Calculated properties

According to PBEsol, Si5Ge2Sn3 (R3m) (at 1.5 GPa) has a (V − V$_{0}$)/V$_{0}$ of -2.173 %.
At the r2SCAN+rVV10 level, ZnCdPbO3 (P4mm) (at 6 GPa) shows a (V − V$_{0}$)/V$_{0}$ of -11.30 %.